compound, symmetry, theory, volume [Å³ per atom]
Cd2Zn5O7, R3m, MACE-MPA-0 (machine-learned potential), 14